First-principles data

Ti2HfNaN4 (P3m1) was studied in r2SCAN meta-GGA, where its density equals 6.57 g/cm³, its cohesive energy equals 6.08 eV/atom and its states at Fermi level equals 0.298 per eV per atom.

Mo2N (C2/m) was studied in r2SCAN meta-GGA, where its density equals 9.50 g/cm³, its energy above competing phases equals 8 meV/atom, its cohesive energy equals 5.71 eV/atom and its states at Fermi level equals 0.49 per eV per atom. Measurements on Mo2N (cubic, Fm-3m) find a density of 9.46 g/cm³ (298 K).

Within r2SCAN+rVV10, Sn2ZnMgAs4 (I-4) is found to have a density of 4.98 g/cm³, an energy above competing phases of 8 meV/atom and a cohesive energy of 3.15 eV/atom.

Within r2SCAN+rVV10, Nb2SnTlS4 (Pmm2) is found to have a density of 6.21 g/cm³, an energy above competing phases of 37 meV/atom, a cohesive energy of 4.97 eV/atom and a states at Fermi level of 0.45 per eV per atom.

α-Fe2O3 (R-3c) was studied in r2SCAN+U+rVV10, where its density equals 5.27 g/cm³. When Fe2O3 (R-3c) is measured, the density is 5.3 g/cm³ (haematite, specific gravity).

Mo8N5 (P-4m2) was studied in r2SCAN meta-GGA, where its density equals 9.30 g/cm³, its energy above competing phases equals 111 meV/atom, its cohesive energy equals 5.62 eV/atom and its states at Fermi level equals 0.53 per eV per atom.

Within r2SCAN meta-GGA, Nb13Ba4CsO22 (I4mm) is found to have a density of 6.69 g/cm³, an energy above competing phases of 30 meV/atom, a cohesive energy of 6.56 eV/atom and a states at Fermi level of 0.20 per eV per atom.

SrNi2V2O8 (R-3) was studied in r2SCAN+U, where its density equals 4.66 g/cm³ and its energy above competing phases equals 27 meV/atom.

Within r2SCAN+U+rVV10, CoNi2NaO6 (P2/m) is found to have a density of 4.49 g/cm³ and an energy above competing phases of 43 meV/atom.

Within r2SCAN meta-GGA, MgBi2O6 (Pbcn) is found to have a density of 7.95 g/cm³, an energy above competing phases of 73 meV/atom and a cohesive energy of 3.92 eV/atom.

Mg4Ba4SbAs3F4 (P4mm) was studied in r2SCAN meta-GGA, where its density equals 4.63 g/cm³, its energy above competing phases equals 7 meV/atom and its cohesive energy equals 4.13 eV/atom.

Within r2SCAN meta-GGA, ZnMg6Ca2N6 (P6_3/mmc) is found to have a density of 3.13 g/cm³, an energy above competing phases of 37 meV/atom and a cohesive energy of 3.84 eV/atom.

Within r2SCAN+rVV10, SnAs3 (R-3m) is found to have a density of 5.99 g/cm³, an energy above competing phases of -12 meV/atom, a cohesive energy of 3.22 eV/atom and a states at Fermi level of 0.23 per eV per atom.

Within r2SCAN+rVV10, VPdKO4 (P-1) is found to have a density of 4.23 g/cm³ and a cohesive energy of 5.01 eV/atom.

Within r2SCAN+rVV10, Ba2KAs (Cmcm) is found to have a density of 3.65 g/cm³, a cohesive energy of 2.80 eV/atom and a states at Fermi level of 0.383 per eV per atom.

Within r2SCAN+rVV10, CuLaTe2 (P2_1/c) is found to have a density of 6.85 g/cm³, an energy above competing phases of 45 meV/atom and a cohesive energy of 4.53 eV/atom.

Within r2SCAN+rVV10, SrCaNCl (P21/m) is found to have a density of 3.56 g/cm³, an energy above competing phases of 12 meV/atom and a cohesive energy of 4.38 eV/atom.

Hf2MgYbS6 (C2/m) was studied in r2SCAN meta-GGA, where its density equals 5.46 g/cm³, its energy above competing phases equals -4 meV/atom and its cohesive energy equals 5.33 eV/atom.

Within r2SCAN meta-GGA, LaSbSe (P4/nmm) is found to have a density of 6.65 g/cm³, an energy above competing phases of -106 meV/atom, a cohesive energy of 4.76 eV/atom and a states at Fermi level of 0.09 per eV per atom.

Sc2MgTe4 (R-3m) was studied in r2SCAN+rVV10, where its density equals 5.12 g/cm³ and its cohesive energy equals 4.16 eV/atom.

Ga2Zn13O16 (R-3m) was studied in r2SCAN meta-GGA, where its density equals 6.70 g/cm³ and its cohesive energy equals 3.84 eV/atom.

Within r2SCAN meta-GGA, Ta5C3N3 (C2/m) is found to have a density of 12.93 g/cm³, an energy above competing phases of 172 meV/atom, a cohesive energy of 7.78 eV/atom and a states at Fermi level of 0.27 per eV per atom.

Within r2SCAN meta-GGA, CsSb2O4(PO4) (C2/m) is found to have a density of 4.56 g/cm³, an energy above competing phases of -26 meV/atom and a cohesive energy of 4.59 eV/atom.

Within r2SCAN meta-GGA, Fe3O7As (R3m) is found to have a density of 4.45 g/cm³, an energy above competing phases of 20 meV/atom and a cohesive energy of 4.88 eV/atom.